SiH(CH$_{3}$)$_{3}$ + GeH$_{4}$ → SiH$_{2}$(CH$_{3}$)$_{2}$ + GeH$_{3}$CH$_{3}$ (gas-phase ligand exchange) by transition-state theory with Eckart tunneling on ωB97M-V//ωB97X-D3(BJ) (remark: not checked against measurements) => log₁₀ reaction probability per collision (100 °C, high-pressure limit) -50.0, log₁₀ reaction probability per collision (200 °C, high-pressure limit) -40.3, log₁₀ reaction probability per collision (300 °C, high-pressure limit) -34.0, log₁₀ reaction probability per collision (400 °C, high-pressure limit) -29.5
the gas-phase oxidative addition Ru(Me-amd)2(CO) + CH3CH2I → Ru(Me-amd)2(C2H5)I(CO), Me-amd: N,N'-dimethylacetamidinate by transition-state theory with Eckart tunneling on ωB97M-V//ωB97X-D3(BJ) (remark: this method missed its lab check on rates; may be far slower at low pressure; backside and radical paths weren't searched) => log₁₀ reaction probability per collision (100 °C, high-pressure limit) -15.7, log₁₀ reaction probability per collision (200 °C, high-pressure limit) -13.8, log₁₀ reaction probability per collision (300 °C, high-pressure limit) -12.5, log₁₀ reaction probability per collision (400 °C, high-pressure limit) -11.5
gas-phase abstraction pathway from W(CH$_{3}$)$_{6}$ + H to W(CH$_{2}$)(CH$_{3}$)$_{5}$ + H$_{2}$ by transition-state theory with Eckart tunneling on ωB97M-V//ωB97X-D3(BJ) (remark: not checked against measurements) => log₁₀ reaction probability per collision (100 °C, high-pressure limit) -4.9, log₁₀ reaction probability per collision (200 °C, high-pressure limit) -4.4, log₁₀ reaction probability per collision (300 °C, high-pressure limit) -3.9, log₁₀ reaction probability per collision (400 °C, high-pressure limit) -3.6
GeH$_{2}$Cl$_{2}$ + AlH$_{3}$ → GeH$_{3}$Cl + AlH$_{2}$Cl (gas-phase ligand exchange) by transition-state theory with Eckart tunneling on ωB97M-V//ωB97X-D3(BJ) (remark: not checked against measurements; overstated, as the saddle lies below the reactants) => log₁₀ reaction probability per collision (100 °C, high-pressure limit) -3.1, log₁₀ reaction probability per collision (200 °C, high-pressure limit) -3.3, log₁₀ reaction probability per collision (300 °C, high-pressure limit) -3.4, log₁₀ reaction probability per collision (400 °C, high-pressure limit) -3.5
the gas-phase protolysis Ta(CH3)3Cl2 + N2H4 → Ta(NH2NH)(CH3)2Cl2 + CH4 by transition-state theory with Eckart tunneling on ωB97M-V//ωB97X-D3(BJ) (remark: this method missed its lab check on rates) => log₁₀ reaction probability per collision (100 °C, high-pressure limit) -9.5, log₁₀ reaction probability per collision (200 °C, high-pressure limit) -8.9, log₁₀ reaction probability per collision (300 °C, high-pressure limit) -8.5, log₁₀ reaction probability per collision (400 °C, high-pressure limit) -8.1
gas-phase reaction WOCl$_{2}$I$_{2}$ + HI → WOClI$_{3}$ + HCl by transition-state theory with Eckart tunneling on ωB97M-V//ωB97X-D3(BJ) (remark: this method missed its lab check on rates) => log₁₀ reaction probability per collision (100 °C, high-pressure limit) -11.9, log₁₀ reaction probability per collision (200 °C, high-pressure limit) -10.2, log₁₀ reaction probability per collision (300 °C, high-pressure limit) -9.2, log₁₀ reaction probability per collision (400 °C, high-pressure limit) -8.4
O-atom transfer Ir(CH$_{2}$CHCH$_{2}$)(CO)$_{2}$(g) + N$_{2}$O(g) → IrO(CH$_{2}$CHCH$_{2}$)(CO)$_{2}$(g) + N$_{2}$(g) by transition-state theory with Eckart tunneling on ωB97M-V//ωB97X-D3(BJ) (remark: this method missed its lab check on rates; a far lower saddle may exist) => log₁₀ reaction probability per collision (100 °C, high-pressure limit) -28.8, log₁₀ reaction probability per collision (200 °C, high-pressure limit) -23.5, log₁₀ reaction probability per collision (300 °C, high-pressure limit) -20.0, log₁₀ reaction probability per collision (400 °C, high-pressure limit) -17.5
gas-phase abstraction Ir(acac)(CO)2 + O → Ir(CH3C(O)CHC(CH2)O)(CO)2 + OH, acac: acetylacetonate by transition-state theory with Eckart tunneling on ωB97M-V//ωB97X-D3(BJ) (remark: not checked against measurements) => log₁₀ reaction probability per collision (100 °C, high-pressure limit) -5.5, log₁₀ reaction probability per collision (200 °C, high-pressure limit) -5.1, log₁₀ reaction probability per collision (300 °C, high-pressure limit) -4.8, log₁₀ reaction probability per collision (400 °C, high-pressure limit) -4.5
the gas-phase ligand exchange RhCl(CO)2 + GeH4 → RhH(CO)2 + GeH3Cl by transition-state theory with Eckart tunneling on ωB97M-V//ωB97X-D3(BJ) (remark: not checked against measurements; overstated, as the saddle lies below the reactants) => log₁₀ reaction probability per collision (100 °C, high-pressure limit) -1.0, log₁₀ reaction probability per collision (200 °C, high-pressure limit) -1.1, log₁₀ reaction probability per collision (300 °C, high-pressure limit) -1.5, log₁₀ reaction probability per collision (400 °C, high-pressure limit) -1.8
TaCl$_{5}$ + Ga(CH$_{3}$)$_{3}$ → Ta(CH$_{3}$)Cl$_{4}$ + Ga(CH$_{3}$)$_{2}$Cl (gas-phase ligand exchange) by transition-state theory with Eckart tunneling on ωB97M-V//ωB97X-D3(BJ) (remark: not checked against measurements; overstated, as the saddle lies below the reactants) => log₁₀ reaction probability per collision (100 °C, high-pressure limit) -2.6, log₁₀ reaction probability per collision (200 °C, high-pressure limit) -3.1, log₁₀ reaction probability per collision (300 °C, high-pressure limit) -3.5, log₁₀ reaction probability per collision (400 °C, high-pressure limit) -3.7
gas-phase reaction Ti(CH$_{3}$CH(CH$_{3}$)O)4 + HCOOH → Ti(CH$_{3}$CH(CH$_{3}$)O)3(HCOO) + CH$_{3}$CH(CH$_{3}$)OH by transition-state theory with Eckart tunneling on ωB97M-V//ωB97X-D3(BJ) (remark: this method missed its lab check on rates; overstated, as the saddle lies below the reactants) => log₁₀ reaction probability per collision (100 °C, high-pressure limit) 0.0, log₁₀ reaction probability per collision (200 °C, high-pressure limit) -0.1, log₁₀ reaction probability per collision (300 °C, high-pressure limit) -0.6, log₁₀ reaction probability per collision (400 °C, high-pressure limit) -1.3
the gas-phase protolysis Si(CH3)2(N(CH3)2)(OCH3) + CH3OH → Si(CH3)(N(CH3)2)(OCH3)2 + CH4 by transition-state theory with Eckart tunneling on ωB97M-V//ωB97X-D3(BJ) (remark: this method missed its lab check on rates) => log₁₀ reaction probability per collision (100 °C, high-pressure limit) -29.6, log₁₀ reaction probability per collision (200 °C, high-pressure limit) -24.8, log₁₀ reaction probability per collision (300 °C, high-pressure limit) -21.6, log₁₀ reaction probability per collision (400 °C, high-pressure limit) -19.3
gas-phase oxidative addition WCp2 + CH3OH → WH(CH3O)Cp2 by transition-state theory with Eckart tunneling on ωB97M-V//ωB97X-D3(BJ) (remark: this method missed its lab check on rates; needs a change of spin, so may be far slower; another path, which needs no crossing of spins, may set the rate; may be far slower at low pressure; strong spin-orbit coupling is left out) => log₁₀ reaction probability per collision (100 °C, singlet surface, high-pressure limit) -9.3, log₁₀ reaction probability per collision (200 °C, singlet surface, high-pressure limit) -8.6, log₁₀ reaction probability per collision (300 °C, singlet surface, high-pressure limit) -8.0, log₁₀ reaction probability per collision (400 °C, singlet surface, high-pressure limit) -7.6
the gas-phase protolysis NbI5 + (CH3)2NNH2 → Nb(CH3N(CH3)NH)I4 + HI by transition-state theory with Eckart tunneling on ωB97M-V//ωB97X-D3(BJ) (remark: this method missed its lab check on rates; part of the path wasn't followed, so the barrier may be higher; overstated, as the saddle lies below the reactants) => log₁₀ reaction probability per collision (100 °C, high-pressure limit) -5.9, log₁₀ reaction probability per collision (200 °C, high-pressure limit) -6.1, log₁₀ reaction probability per collision (300 °C, high-pressure limit) -6.3, log₁₀ reaction probability per collision (400 °C, high-pressure limit) -6.3
gas-phase reaction Mo(N(CH3)2)4 + cyclo[NHSiH2NHSiH2] → Mo(NHSiH2NHSiH2N(CH3)2)(N(CH3)2)3, second reactant: a molecular model of a silazane ring of two Si; surface modeled: silicon nitride by transition-state theory with Eckart tunneling on ωB97M-V//ωB97X-D3(BJ) (remark: not checked against measurements; a structure keeps a stray imaginary mode; part of the path wasn't followed, so the barrier may be higher; one step's saddle wasn't found in DFT; overstated, as the saddle lies below the reactants) => log₁₀ reaction probability per collision (100 °C, high-pressure limit) -6.4, log₁₀ reaction probability per collision (200 °C, high-pressure limit) -6.3, log₁₀ reaction probability per collision (300 °C, high-pressure limit) -6.3, log₁₀ reaction probability per collision (400 °C, high-pressure limit) -6.2
gas-phase reaction Hf(CH3)2Cp2 + SiH(NH2)3 → HfH(CH3)2Cp + Si(NH2)3(cyclo[CHCHCHCHCH]), second reactant: a molecular model of a hydride on nitride; surface modeled: silicon nitride by transition-state theory with Eckart tunneling on ωB97M-V//ωB97X-D3(BJ) (remark: not checked against measurements; another of the model's groups binds in the highest saddle, which may lie too low) => log₁₀ reaction probability per collision (100 °C, high-pressure limit) -27.7, log₁₀ reaction probability per collision (200 °C, high-pressure limit) -23.4, log₁₀ reaction probability per collision (300 °C, high-pressure limit) -20.6, log₁₀ reaction probability per collision (400 °C, high-pressure limit) -18.6
the gas-phase oxidative addition Rh(Me-amd)(CO)2 + H2S → RhH(Me-amd)(SH)(CO)2, Me-amd: N,N'-dimethylacetamidinate by transition-state theory with Eckart tunneling on ωB97M-V//ωB97X-D3(BJ) (remark: this method missed its lab check on rates; may be far slower at low pressure) => log₁₀ reaction probability per collision (100 °C, high-pressure limit) -14.8, log₁₀ reaction probability per collision (200 °C, high-pressure limit) -12.6, log₁₀ reaction probability per collision (300 °C, high-pressure limit) -11.2, log₁₀ reaction probability per collision (400 °C, high-pressure limit) -10.1
gas-phase protolysis Sc(Me-amd)Cp2 + CH3OH → Sc(CH3O)Cp2 + HMe-amd, HMe-amd: N,N'-dimethylacetamidine, Me-amd: N,N'-dimethylacetamidinate by transition-state theory with Eckart tunneling on ωB97M-V//ωB97X-D3(BJ) (remark: this method missed its lab check on rates; overstated, as the saddle lies below the reactants) => log₁₀ reaction probability per collision (100 °C, high-pressure limit) -5.3, log₁₀ reaction probability per collision (200 °C, high-pressure limit) -5.6, log₁₀ reaction probability per collision (300 °C, high-pressure limit) -5.7, log₁₀ reaction probability per collision (400 °C, high-pressure limit) -5.8
gas-phase abstraction pathway from RuH$_{2}$(PF$_{3}$)$_{4}$ + H to RuH(PF$_{3}$)$_{4}$ + H$_{2}$ by transition-state theory with Eckart tunneling on ωB97M-V//ωB97X-D3(BJ) (remark: not checked against measurements) => log₁₀ reaction probability per collision (100 °C, high-pressure limit) -2.6, log₁₀ reaction probability per collision (200 °C, high-pressure limit) -2.4, log₁₀ reaction probability per collision (300 °C, high-pressure limit) -2.3, log₁₀ reaction probability per collision (400 °C, high-pressure limit) -2.2
the gas-phase abstraction Ru(cymene)(tmm) + F → Ru(cyclo[C(C(CH3)2)CHCHC(CH3)CHCH])(tmm) + HF, cymene: p-cymene, tmm: trimethylenemethane by transition-state theory with Eckart tunneling on ωB97M-V//ωB97X-D3(BJ) (remark: not checked against measurements; in ωB97M-V at 300 °C it's limited by collisions, so only an upper bound; overstated, as the saddle lies below the reactants) => log₁₀ reaction probability per collision (100 °C, high-pressure limit) 0.0, log₁₀ reaction probability per collision (200 °C, high-pressure limit) 0.0, log₁₀ reaction probability per collision (300 °C, high-pressure limit) 0.0, log₁₀ reaction probability per collision (400 °C, high-pressure limit) 0.0
gas-phase reaction Ta(CH$_{3}$)(NH$_{2}$)$_{2}$Cl$_{2}$ + NH$_{3}$ → Ta(NH$_{2}$)$_{3}$Cl$_{2}$ + CH$_{4}$ by transition-state theory with Eckart tunneling on ωB97M-V//ωB97X-D3(BJ) (remark: this method missed its lab check on rates) => log₁₀ reaction probability per collision (100 °C, high-pressure limit) -11.3, log₁₀ reaction probability per collision (200 °C, high-pressure limit) -10.2, log₁₀ reaction probability per collision (300 °C, high-pressure limit) -9.4, log₁₀ reaction probability per collision (400 °C, high-pressure limit) -8.8
the gas-phase protolysis VOCl3 + HI → VOCl2I + HCl by transition-state theory with Eckart tunneling on ωB97M-V//ωB97X-D3(BJ) (remark: this method missed its lab check on rates) => log₁₀ reaction probability per collision (100 °C, high-pressure limit) -14.2, log₁₀ reaction probability per collision (200 °C, high-pressure limit) -12.0, log₁₀ reaction probability per collision (300 °C, high-pressure limit) -10.5, log₁₀ reaction probability per collision (400 °C, high-pressure limit) -9.4
gas-phase oxidative-addition pathway from RuH$_{2}$(PF$_{3}$)$_{3}$ + Si$_{2}$H$_{6}$ to RuH$_{2}$(SiH$_{3}$)$_{2}$(PF$_{3}$)$_{3}$ by transition-state theory with Eckart tunneling on ωB97M-V//ωB97X-D3(BJ) (remark: this method missed its lab check on rates; overstated, as the saddle lies below the reactants; may be far slower at low pressure) => log₁₀ reaction probability per collision (100 °C, high-pressure limit) -3.3, log₁₀ reaction probability per collision (200 °C, high-pressure limit) -3.9, log₁₀ reaction probability per collision (300 °C, high-pressure limit) -4.3, log₁₀ reaction probability per collision (400 °C, high-pressure limit) -4.5
WF$_{6}$ + Ga(CH$_{3}$)$_{3}$ → W(CH$_{3}$)F$_{5}$ + Ga(CH$_{3}$)$_{2}$F (gas-phase ligand exchange) by transition-state theory with Eckart tunneling on ωB97M-V//ωB97X-D3(BJ) (ωB97X-V for some structures) (remark: not checked against measurements) => log₁₀ reaction probability per collision (100 °C, high-pressure limit) -13.3, log₁₀ reaction probability per collision (200 °C, high-pressure limit) -11.6, log₁₀ reaction probability per collision (300 °C, high-pressure limit) -10.5, log₁₀ reaction probability per collision (400 °C, high-pressure limit) -9.7
the gas-phase protolysis SiH2ClCH3 + H2 → SiH3Cl + CH4 by transition-state theory with Eckart tunneling on ωB97M-V//ωB97X-D3(BJ) (remark: this method missed its lab check on rates) => log₁₀ reaction probability per collision (100 °C, high-pressure limit) -42.2, log₁₀ reaction probability per collision (200 °C, high-pressure limit) -34.2, log₁₀ reaction probability per collision (300 °C, high-pressure limit) -28.9, log₁₀ reaction probability per collision (400 °C, high-pressure limit) -25.2
gas-phase reaction ZrCl$_{4}$ + PH$_{3}$ → Zr(PH$_{2}$)Cl$_{3}$ + HCl by transition-state theory with Eckart tunneling on ωB97M-V//ωB97X-D3(BJ) (remark: this method missed its lab check on rates) => log₁₀ reaction probability per collision (100 °C, high-pressure limit) -24.5, log₁₀ reaction probability per collision (200 °C, high-pressure limit) -20.0, log₁₀ reaction probability per collision (300 °C, high-pressure limit) -17.0, log₁₀ reaction probability per collision (400 °C, high-pressure limit) -14.9
gas-phase metathesis CpNi(C₃H₅) + SiCl$_{4}$ → CpNiCl + SiCl$_{3}$CH$_{2}$CHCH$_{2}$ by transition-state theory with Eckart tunneling on ωB97M-V//ωB97X-D3(BJ) (remark: not checked against measurements; needs a change of spin, so may be far slower; another path, which needs no crossing of spins, may set the rate) => log10 reaction probability per collision (100 °C, triplet channel, high-pressure limit) -20.7, log10 reaction probability per collision (200 °C, triplet channel, high-pressure limit) -17.4, log10 reaction probability per collision (300 °C, triplet channel, high-pressure limit) -15.2, log10 reaction probability per collision (400 °C, triplet channel, high-pressure limit) -13.7
gas-phase reaction GeCl$_{2}$(OH)$_{2}$ + H$_{2}$O → GeCl(OH)$_{3}$ + HCl by transition-state theory with Eckart tunneling on ωB97M-V//ωB97X-D3(BJ) (remark: this method missed its lab check on rates; part of the path wasn't followed, so the barrier may be higher) => log₁₀ reaction probability per collision (100 °C, high-pressure limit) -12.4, log₁₀ reaction probability per collision (200 °C, high-pressure limit) -11.0, log₁₀ reaction probability per collision (300 °C, high-pressure limit) -10.0, log₁₀ reaction probability per collision (400 °C, high-pressure limit) -9.3
Sn(C$_{2}$H$_{5}$)(CH$_{3}$)$_{3}$ + Zn(C$_{2}$H$_{5}$)$_{2}$ → Sn(C$_{2}$H$_{5}$)$_{2}$(CH$_{3}$)$_{2}$ + Zn(C$_{2}$H$_{5}$)(CH$_{3}$) (gas-phase ligand exchange) by transition-state theory with Eckart tunneling on ωB97M-V//ωB97X-D3(BJ) (remark: not checked against measurements) => log₁₀ reaction probability per collision (100 °C, high-pressure limit) -25.6, log₁₀ reaction probability per collision (200 °C, high-pressure limit) -21.7, log₁₀ reaction probability per collision (300 °C, high-pressure limit) -19.1, log₁₀ reaction probability per collision (400 °C, high-pressure limit) -17.2